DFT results

[DFT-HSE06] O-site vacancy in amorphous quaternary In–Al–Zn–O, In:Al:Zn = 3:1:2, site-averaged (3 sites), O site coordinated by 2 In + 2 Zn, E_F = E_CBM, reference ½O2 (remark: a learned potential made the glass; not checked against measurements): charged-state formation energy (q = +2) = 3.36 eV
[RPBE//rev-vdW-DF2] CH3CH2CH2C on the (100) surface of rhodium (remark: the same calculation in rev-vdW-DF2 missed its lab check): energy of formation from CH4(g) and H2(g) = 3.23 eV
[HISS] W_Hf defect near the amorphous HfO2/1L WSe2 interface, 2.7 Å into the amorphous HfO2 from interface 1, at a site bonded to 7 O, Fermi level at the VBM of monolayer WSe2, against bcc W and hcp Hf (remark: one site in one model; includes a wider rearrangement of the stack; a hybrid's energy for a metal is a doubtful reference; not checked against measurements): ΔH_f (q = -2) = 11.34 eV
[DFT-HSE06] interface-adjacent O interstitial in the Al2O3/GaN(0001) heterostructure, 3.2 Å into the GaN from interface 1, the Ga face, (0001), of GaN against Al2O3, bonded to 4 Ga at charge +2, bonded to 2 Ga + 1 N at charge 0, Fermi level at the VBM of GaN, against O2 molecules (remark: one site in one model; not checked against measurements): ΔH_f (q = 0) = 1.49 eV
[DFT-r2SCAN] near-interface H interstitial at coherently strained Al0.5Ga0.5N on GaN(0001), 2.7 Å into the GaN from interface 1, the Ga face, (0001), of GaN against Al0.5Ga0.5N, bonded to 1 N at charge +1, bonded to 3 Ga at charge -1, Fermi level at the VBM of GaN, against H2 molecules (remark: one site in one model; not checked against measurements): ΔH_f (q = 0) = 2.93 eV, ΔH_f (q = -1) = 4.42 eV
[optB88-vdW//rev-vdW-DF2] CH3O on PF3-precovered Mo(110) (3.6 PF3/nm²), periodic surface cell of 1.12 square nanometres (remark: the same calculation in rev-vdW-DF2 missed its lab check on clean surfaces): ΔE_f (vs. CH4(g), H2O(g), H2(g)) = -0.84 eV, ΔE_ads relative to the clean surface (positive = weaker adsorption) = -0.21 eV
[DFT-HSE06] interstitial O atom in the vicinity of the a-ZrO2/a-Al2O3 interface, 0.9 Å from interface 1 on the a-Al2O3 side, q = +2: 2 Al + 1 Zr neighbours, q = -2: 3 Al neighbours, E_F = E_VBM(a-ZrO2), O2 molecule as reference (remark: one site in one model; the defect moves or rebonds away from this site; not converged with the cell's size; not checked against measurements): ΔH_f (q = +1) = -0.76 eV
[RPBE//rev-vdW-DF2] HCO on Ru(10-15) with 8.9 preadsorbed O atoms per nm², periodic surface cell of 1.35 square nanometres (remark: the same calculation in rev-vdW-DF2 missed its lab check on clean surfaces; the layer rearranges into a higher form than its reference, and a lower one may exist; the search may have missed a lower arrangement of the layer): ΔE_f (vs. CH4(g), H2O(g), H2(g)) = 2.10 eV, ΔE_ads relative to the clean surface (positive = weaker adsorption) = 0.58 eV
[HSE06+D3(BJ)] interstitially incorporated O close to where an amorphous Al2O3 film meets a single layer of MoS2, 5.5 Å into the amorphous Al2O3 from interface 1, bonded to 2 Al + 1 O at charge +1, bonded to 3 Al at charge -2, Fermi level at the VBM of monolayer MoS2, against O2 molecules (remark: one site in one model; not checked against measurements): ΔH_f (q = +1) = 0.23 eV, ΔH_f (q = 0) = 0.35 eV
[rev-vdW-DF2] Al(N(CH3)2) adsorbed on Al/Cu-terminated η2-CuAl(001) (axes b < c < a) (remark: this method missed its lab check): formation energy taking Al(s), CH4(g), NH3(g) and H2(g) as the reference states = 0.63 eV
[HISS] As vacancy close to the interface between Al2O3 and the cation-terminated (001) surface of In0.5Ga0.5As, 2.0 Å into the In0.5Ga0.5As from interface 1, the upper cation-terminated (001) face of In0.5Ga0.5As against Al2O3, at a site bonded to 2 Ga + 2 In, Fermi level at the VBM of In0.5Ga0.5As, against grey As (remark: one site in one model; not checked against measurements): ΔH_f (q = +3) = 1.57 eV, ΔH_f (q = +2) = 1.93 eV
[r²SCAN+rVV10//rev-vdW-DF2] SiH3SiHSiH3 on Co/Si-terminated CoSi(100) with 13.7 preadsorbed Si atoms per nm², periodic surface cell of 1.17 square nanometres (remark: the same calculation in rev-vdW-DF2 missed its lab check on clean surfaces; the slab's lower magnetic state isn't used): energy of formation from SiH4(g) and H2(g) = -0.99 eV, ΔE_ads relative to the clean surface (positive = weaker adsorption) = 2.97 eV
[r²SCAN+rVV10//rev-vdW-DF2] SiCl2SiCl3 adsorbed on Si/Ti-terminated Ti5Si3(0001) (remark: the same calculation in rev-vdW-DF2 missed its lab check; run without spin, with rev-vdW-DF2's change with spin added; the program warned about an electronic state; some starts fell apart, so it may be short-lived): ΔE_f (vs. HCl(g), SiH4(g), H2(g)) = -6.96 eV
[HSE06 (relaxed in HSE06)] fluorine-on-oxygen substitutional defect in InGaZnO4 (amorphous, 3 K/ps cooling), O site with Ga, Zn and In neighbors at 1.82, 1.91 and 2.07 Å in the pristine host, Fermi level at the CBM, relative to ½F2 and ½O2 (remark: a learned potential made the glass; not checked against measurements; one site in one model): charged-state formation energy (q = +1) = -0.18 eV
[DFT-HSE06] interstitial H near the interface of SiO2 on the polar faces of GaN, 1.8 Å into the amorphous SiO2 from interface 1, the Ga face, (0001), of GaN against SiO2, bonded to 1 O at charge +1, bonded to 1 Si at charge -1, Fermi level at the VBM of GaN, against H2 molecules (remark: one site in one model; includes a wider rearrangement of the stack; not checked against measurements): ΔH_f (q = -1) = 3.20 eV
[HSE06 (relaxed in HSE06)] interstitial O in amorphous In-Zn oxide (In:Zn = 1:5), at a site where it rests at charge 0 as a peroxide ion, with O bonded to In at 2.16 Å, In at 2.21 Å, and O bonded to Zn at 1.97 Å, Zn at 2.00 Å, Fermi level at the conduction band minimum, against ½O2 (remark: a learned potential made the glass; not checked against measurements, and a related check on crystals missed; one site in one model; includes a lasting rearrangement of the glass; a lower form of another sort isn't counted): charged-state formation energy (q = -1) = 0.01 eV
[RPBE//rev-vdW-DF2] atomic H adsorbed on Al-terminated Al3Ti(110) precovered with 17.1 H per nm², periodic surface cell of 1.4 square nanometres (remark: the same calculation in rev-vdW-DF2 missed its lab check on clean surfaces; the search may have missed a lower arrangement of the layer): formation energy referenced to gas-phase H2 = 0.05 eV, ΔE_ads relative to the clean surface (positive = weaker adsorption) = 0.04 eV
[RPBE//rev-vdW-DF2] CH adsorbed on Al/Rh-terminated RhAl(110) precovered with 5.9 Al(CH3) per nm², 1.01 nm² cell (remark: the same calculation in rev-vdW-DF2 missed its lab check on clean surfaces; an adsorbed state may be short-lived): energy of formation from CH4(g) and H2(g) = 3.08 eV, ΔE_ads relative to the clean surface (positive = weaker adsorption) = 0.90 eV
[HISS] a Si vacancy near the interface of SiO2 on relaxed Si0.75Ge0.25(001), 1.2 Å into the Si0.75Ge0.25 from interface 1, at a site bonded to 1 Ge + 1 O + 2 Si, Fermi level at the VBM of Si0.75Ge0.25, against Si (remark: one site in one model; includes a wider rearrangement of the stack; the carrier is trapped on other atoms nearby; its rebonding leaves an atom further out short of a bond; not checked against measurements): ΔH_f (q = +1) = 2.79 eV
[optB88-vdW//rev-vdW-DF2] AlHCp adsorbed on Al/Cu-terminated θ-CuAl2(101) (remark: the same calculation in rev-vdW-DF2 missed its lab check; some starts fell apart, so it may be short-lived): energy of formation from Al(s), CH4(g) and H2(g) = 4.91 eV
[optB88-vdW//rev-vdW-DF2] HCO surface species on a Mo5Si3(110) slab with silicon termination (remark: the same calculation in rev-vdW-DF2 missed its lab check): ΔE_f (vs. CH4(g), H2O(g), H2(g)) = 1.15 eV
[HISS] F on O's site in amorphous Ga-Zn oxide (Ga:Zn = 2:1), at an O site originally bonded to Ga at 1.80 Å, Ga at 1.84 Å, Zn at 2.13 Å, Fermi level at the conduction band minimum, against ½F2 and ½O2 (remark: a learned potential made the glass; not checked against measurements; one site in one model): charged-state formation energy (q = +1) = -0.11 eV
[optB88-vdW//rev-vdW-DF2] SiH3SiH2SiH2/(CH3)3CN-covered tetragonal MoSi2(112) (Si-terminated, 2.4 (CH3)3CN/nm²), periodic surface cell of 1.65 square nanometres (remark: the same calculation in rev-vdW-DF2 missed its lab check on clean surfaces): energy of formation from SiH4(g) and H2(g) = -0.50 eV
[DFT-r2SCAN] interstitial H near the interface of Hf0.5Zr0.5O2/SiO2 on Si(001), 6.5 Å into the Si from interface 1, the upper (001) face of Si against SiO2, bonded to 2 Si at charge +1, bonded to 1 Si at charge -1, Fermi level at the VBM of Si, against H2 molecules (remark: one site in one model; its depth differs with its charge; not checked against measurements): ΔH_f (q = -1) = 2.15 eV
[r²SCAN+rVV10//rev-vdW-DF2] SiH2I adsorbed on Ni/Si-terminated NiSi(111) precovered with 1.3 iPr-amd per nm², 1.54 nm² cell, iPr-amd: N,N'-diisopropylacetamidinate (remark: the same calculation in rev-vdW-DF2 missed its lab check on clean surfaces): ΔE_f (vs. SiH4(g), HI(g), H2(g)) = -1.82 eV
[DFT-r2SCAN] near-interface Ga_Hf in an a-HfO2/a-InGaZnO4 stack, 5.9 Å into the amorphous HfO2 from interface 2, at a site bonded to 7 O, Fermi level at the VBM of amorphous InGaZnO4, against α-Ga and hcp Hf (remark: one site in one model; not checked against measurements): ΔH_f (q = +1) = 6.37 eV, ΔH_f (q = 0) = 7.28 eV, ΔH_f (q = -1) = 7.64 eV
[HISS] V_Ga near the interface of Al2SiO5 with the (0001) face of GaN, d = 6.1 Å into GaN from interface 1, the (0001) (Ga-polar) face of GaN against Al2SiO5, 4-fold N coordination, Fermi level at the GaN valence-band maximum, vs. α-Ga (remark: one site in one model; the defect moves or rebonds away from this site; a hybrid's energy for a metal is a doubtful reference; not checked against measurements): ΔH_f (q = +2) = 6.02 eV
[DFT-HSE06] O interstitial near the m-HfO2(001)/a-SiO2 interface, 0.1 Å into the monoclinic HfO2 from interface 1, bonded to 1 O at charge +2, bonded to 2 Si at charge -2, Fermi level at the VBM of monoclinic HfO2, against O2 molecules (remark: one site in one model; its depth differs with its charge; not checked against measurements): ΔH_f (q = +1) = -0.17 eV
[rev-vdW-DF2] CHC(C)CH(O)CC adsorbed on Ir(100) (remark: this method missed its lab check): ΔE_f (vs. CH4(g), H2O(g), H2(g)) = 8.14 eV
[RPBE//rev-vdW-DF2] HfH(NH2)Cl on the Hf/N-terminated (100) surface of HfN (remark: the same calculation in rev-vdW-DF2 missed its lab check): formation energy taking Hf(s), HCl(g), NH3(g) and H2(g) as the reference states = -3.02 eV
[DFT-HSE06] a P vacancy near the interface of Al2O3 on In-terminated InP(001), 2.0 Å into the InP from interface 1, the upper cation-terminated (001) face of InP against Al2O3, at a site bonded to 4 In, Fermi level at the VBM of InP, against black P (remark: one site in one model; includes a wider rearrangement of the stack; not converged with the cell's size; not checked against measurements): ΔH_f (q = -1) = 3.19 eV
[DFT-r2SCAN] interstitial O atom near the interface of a SiO2 layer on Si(110), 1.2 Å within the Si at interface 2, 2 Si bonding partners in the 0 state and 2 Si in the -2 state, E_F = VBM(Si), O2 molecule as reference (remark: one site in one model; its rebonding leaves an atom further out short of a bond; a charge may be bound only by the small cell; not checked against measurements): ΔH_f (q = -1) = -0.35 eV